Simulation summary

MACE-MPA-0 (machine-learned potential) gives La<sub>3</sub>O<sub>6</sub>Ti (Pm) a bulk modulus of 110 GPa.

DFT-PBEsol gives GeO<sub>8</sub>SiSn<sub>2</sub> (Pm) a bulk modulus of 220 GPa.

PET-MAD-S 1.6+D3(BJ) (machine-learned potential) predicts that BiLi<sub>3</sub>Se<sub>3</sub> (R3c) has a bulk modulus of 26 GPa.

DFT (LDA) gives β-N<sub>4</sub>Si<sub>3</sub> (P63 starting geometry) a bulk modulus of 247 GPa. In the lab, N4Si3 (P63/m) shows a bulk modulus of 236 GPa (β).

GFN1-xTB (tight binding) predicts that PbSi<sub>5</sub>Sn<sub>2</sub> (Pm) has a bulk modulus of 67 GPa.

PET-OMat-S+D3(BJ) (machine-learned potential) predicts that Li<sub>2</sub>O<sub>6</sub>SbTa (R3) has a bulk modulus of 146 GPa.

MACE-MPA-0 (machine-learned potential) predicts that MgSe<sub>6</sub>Zn<sub>5</sub> (Cm) has a bulk modulus of 55 GPa.

PET-OMat-S (machine-learned potential) gives Al<sub>2</sub>AsBN<sub>4</sub> (Pm) a bulk modulus of 178 GPa.

PET-MAD-S 1.6 (machine-learned potential) predicts that Ba<sub>2</sub>LaO<sub>6</sub>Ta (Fm-3m) has a bulk modulus of 124 GPa.

MACE-MPA-0 (machine-learned potential) predicts that BaHfLa<sub>2</sub>O<sub>6</sub> (P2<sub>1</sub>/c) has a bulk modulus of 104 GPa.

PET-OMat-S (machine-learned potential) predicts that ordered Mo<sub>0.5</sub>W<sub>0.5</sub>N (P4/mmm) has a bulk modulus of 368 GPa.

DFT-PBE gives rock salt NV a bulk modulus of 316 GPa. As measured, NV (B1, Fm-3m) has a bulk modulus of 268 GPa (film on MgO substrate, may not reflect bulk value).